crystal & symmetry & system & method & remark & result \\
\hline
MoF₆ adsorbed on the clean m-WO₃(001) surface & - & coverage 0.92 per nm², intact & RPBE-D3//r2SCAN+rVV10 & not checked against measurements & Ead (negative values indicate attraction to the surface) -0.51 eV \\
methylated a-SiO₂ representing SiOCH, with surface densities of 2.8 nm⁻² for Si-CH₃ and 1.4 nm⁻² for OH & - & reaction toluidine → C7H8N* + H* (by N-H scission, opening one of the surface's Si-O bonds; toluidine = p-toluidine), 1.45 nm² cell, gas at 10 Pa & transition-state theory on HSE06-D3(BJ)//r2SCAN+rVV10 & r2SCAN+rVV10 missed its lab check on sticking probabilities; one patch of a glass that a learned potential made; the product can fall back, so it assumes a further step that takes 1 s; the slab may have a lower form; with estimated vibrations & log10 of the net rate per site in s⁻¹ at 150 °C, for this reaction in the absence of competing ones -19.2; log10 of the net rate per site in s⁻¹ at 250 °C, for this reaction in the absence of competing ones -18.4; log10 of the net rate per site in s⁻¹ at 350 °C, for this reaction in the absence of competing ones -17.9; log10 of the net rate per site in s⁻¹ at 450 °C, for this reaction in the absence of competing ones -17.5 \\
one Zr atom on free-standing graphene with a single C vacancy & - & - & HSE06+rVV10 on r2SCAN+rVV10 geometries & not checked against measurements; leaving the opening costs more & energy barrier for passing through the monolayer from the landing site 5.19 eV \\
gas-phase reaction SiH4 → SiH2 + H2 & - & - & transition-state theory on ωB97M-V//PBE0-D3(BJ) with Lindemann falloff & this method missed its lab check on main-group rates; the saddle lies below the separated products & log10 of the pressure-dependent rate constant in s⁻¹ at 300 °C and 100 Pa of N₂ -9.4 \\
Al2Sc & Fd-3m & off-center Cl on Al's site & RPBE & not checked against measurements & relative formation energy of Cl (most stable site = 0) under extreme Al-rich conditions, at which a native defect forms at no energy cost 1.17 eV; relative formation energy of Cl (most stable site = 0) under extreme Sc-rich conditions, at which a native defect forms at no energy cost 0.00 eV; E_f − E_f,min for Cl sites at mid-range chemical potentials 0.00 eV \\
F_i defect in amorphous In-Zn oxide, cation ratio In:Zn = 5:1 & - & mean over sites, Fermi level at the conduction band minimum, against ½F2 & DD-PBE0 & a learned potential made the glass; not checked against measurements & E_f (q = -1) -3.04 eV \\
initially bare Ru(0001), after adsorbing 1.3 Cl per nm² & - & removal of one surface atom as Ru(g), 0.76 nm² cell & r2SCAN+rVV10 & not checked against measurements; an upper bound & lowest removal energy found among the sites, with any ligands supplied by the surface 8.32 eV \\
an isolated pair of neutral Si and Cl atoms & - & lowest electronic state found, relative to the separate atoms & scalar-relativistic r2SCAN & not checked against measurements & interaction energy at a separation of 0.9 Å 101.7 eV; interaction energy at a separation of 1 Å 68.57 eV; interaction energy at a separation of 1.1 Å 44.34 eV; interaction energy at a separation of 1.2 Å 27.05 eV; interaction energy at a separation of 1.3 Å 15.29 eV; interaction energy at a separation of 1.4 Å 7.541 eV \\
MgO & - & point defect C_O, charge -2, Oh symmetry, local vibrational mode: the only one, 3-fold degenerate & PBEsol at r2SCAN's lattice & its lab check passed, but had no case like this & harmonic vibrational frequency 768 cm⁻¹ \\
a Si dangling bond (backed by one Ge, one O and one Si) near the interface of SiO2 on Si0.5Ge0.5(001) strained to Si & - & 0.7 Å into the Si0.5Ge0.5 from interface 2, total charge +1, reaction: among the atoms of Si-H + H in a bond of the channel, a step that breaks Si-H and Si-H and forms Si-Si and H-H & r2SCAN + harmonic transition-state theory & one path at one site in one model; a more direct path may be much lower; only H's modes are counted; no tunnelling; the same calculation in HSE06 missed its lab check & deuterium kinetic isotope effect (kH/kD) on the forward rate constant at 125 °C 3.5; deuterium kinetic isotope effect (kH/kD) on the forward rate constant at 400 °C 2.2; reverse H/D kinetic isotope effect at 125 °C 4.6; reverse H/D kinetic isotope effect at 400 °C 2.9 \\
antiparallel bilayer of GaSe-type AlTe on InSe with its upper layer shifted 5/12 of the cell's long diagonal from AbbA AccA stacking & - & sites lettered from the bottom, anions in capitals, strained to a common lattice, AbbA BaaB is at 1/3 & r2SCAN+rVV10 & not checked against measurements & energy relative to AbbA BaaB stacking 9.33 meV per unit cell; interlayer spacing d (between the facing atomic planes) 3.445 angstrom; potential step ΔV (upper minus lower vacuum) 104.2 mV \\
MoO₂(C₂H₅)Br(ads) → MoO₂(C₂H₄)Br(ads) + H(ads) on the Mo(110) surface & - & - & r2SCAN+rVV10//rev-vdW-DF2 & the same calculation in rev-vdW-DF2 missed its lab check & Ea from the adsorbed reactant 0.61 eV \\
ScPdSn & P6̄2c, hexagonal & r2SCAN structure & LAK + Boltzmann transport with a constant relaxation time & the same calculation in r2SCAN missed its lab check on Hall coefficients for a constant mean free path; a component's sign depends on the scattering that is assumed; so anisotropic that a polycrystal's value can lie far from the mean & ordinary Hall effect (OHE) coefficient in a weak a-axis magnetic field at 295 K (negative for electrons) -4.64 ×10⁻¹⁰ m³/C; weak-field ordinary Hall constant at 295 K for a c-axis field (positive if hole-like) 8.91 ×10⁻¹⁰ m³/C; direction-averaged initial slope dρ_H/dB of the ordinary Hall resistivity at 295 K (negative if electron-like) -0.124 ×10⁻¹⁰ m³/C \\
vitreous InGaZnO₄ & - & reaction Zn-O + HF → Zn-F + H-O of one molecule with one Zn-O bond, at one 1.99 Å bond picked for a low product, with the attacked Zn bonded to 4 O, and the leaving O to 1 Ga, 1 Zn and 1 In at angles of 100° and 116° to the bond, before the molecule comes & r2SCAN+rVV10 & a learned potential made the glass & net atomic charge on the attacked Zn (Bader) 1.28 e; leaving O Bader charge -1.27 e \\
single Cu adatom on Si-substituted W(110) (Si in 1/4 of the top layer) & - & - & r2SCAN+rVV10 & this method missed its lab check on metal adatoms; the added element's arrangement is assumed & adsorption energy referenced to the isolated gas-phase atom (negative if bound) -3.857 eV \\
the reaction Al(CH2CHCH2)(N(CH3)2)2* → Al(N(CH3)2)2* + CH2CHCH2* on Al/Ir-terminated IrAl(110) & - & - & rev-vdW-DF2 & this method missed its lab check & Ea from the adsorbed reactant 0.60 eV; Ea,app (from the gas-phase reactant) -2.99 eV \\